Q: What does PET-OMat-S (machine-learned potential) give for Ag3BiO4 in I-42m (remark: without LO-TO splitting)?
A: The highest Γ-point phonon frequency is 467 cm-1.